An O atom (bonded to 2 In, 1 Ga and 1 Zn at 2.01 to 2.19 Å) in amorphous InGaZnO4 quenched at 3 K/ps (melt-quench model no. 4, without defects) was studied in HSE06 on r2SCAN geometries (remark: such values missed their lab check; a learned potential made the glass), where its quadrupole coupling C_Q of ¹⁷O equals 2.21 MHz.